Calculated properties

At the RPBE level, C at the Σ13 (510)[001] symmetric tilt grain boundary in bcc Mo (one solute atom per 0.76 nm²) (remark: only its sign in r2SCAN was checked against measurements) shows a Rice-Wang change in the work of separation per solute atom (negative if embrittling) (solute left where the cleavage finds it) of -0.13 eV.
According to r²SCAN, Te at the Σ9 (221)[1-10] symmetric tilt grain boundary in fcc Cu (one solute atom per 0.77 nm²) (remark: only its sign was checked against measurements) has a Rice-Wang change in the work of separation per solute atom (negative if embrittling) (solute left where the cleavage finds it) of -2.57 eV and a change in the work of separation per area (solute left where the cleavage finds it) of -0.54 J/m².
According to GGA-PBEsol, Si segregated at the Σ7 (21-30)[0001] symmetric tilt grain boundary in hcp Ru (area per solute atom of 0.61 nm²) (remark: only its sign in r2SCAN was checked against measurements; the host has moments that may be an artifact) has a Rice-Wang change in the work of separation per solute atom (negative if embrittling) (solute left where the cleavage finds it) of -0.22 eV.
According to r²SCAN, an O interstitial at the Σ9 (221)/[1-10] symmetric tilt GB in CsCl-type RuAl (area per solute atom of 0.80 nm²) (remark: not checked against measurements) has a Rice-Wang change in the work of separation per solute atom (negative if embrittling) (solute at its most stable site on either fracture surface) of -0.86 eV, a change in the work of separation per area (solute at its most stable site on either fracture surface) of -0.17 J/m² and a free-surface segregation energy from an interstitial site in bulk RuAl (negative if bound) (solute at its most stable site on either fracture surface) of -2.15 eV.
According to GGA-PBEsol, fluorine interstitial at the coincident-site interface joining RuAl(110) to the Ti-terminated TiN(111) face (one impurity atom per 1.64 nm², near-coincidence match of 13:21 surface cells, in-plane rotation 11.3°, misfit accommodated by straining TiN 1.7% and -1.2%) (remark: the same calculation in r2SCAN missed its lab check; an idealized interface, with no sites tried inside the TiN; the conductor would break within itself first) has a Rice-Wang change in the work of separation per solute atom (negative if embrittling) (solute on the TiN fracture surface) of -3.36 eV.
At the GGA-PBEsol level, N segregant at the Ti-terminated Ru(0001)/TiN(111) coincidence interface (one impurity atom per 1.01 nm², near-coincidence match of 16:13 surface cells, in-plane rotation 13.9°, misfit accommodated by straining TiN 0.3% and 0.3%) (remark: the same calculation in r2SCAN missed its lab check; an idealized interface, with no sites tried inside the TiN; the conductor would break within itself first) shows a Rice-Wang change in the work of separation per solute atom (negative if embrittling) (solute on the Ru fracture surface) of -0.07 eV.
According to GGA-PBEsol, copper at the Σ3 (112)[1-10] symmetric tilt grain boundary in fcc iridium (area per solute atom of 0.72 nm²) (remark: only its sign in r2SCAN was checked against measurements) has a Rice-Wang change in the work of separation per solute atom (negative if embrittling) (solute at its most stable site on either fracture surface) of -0.76 eV.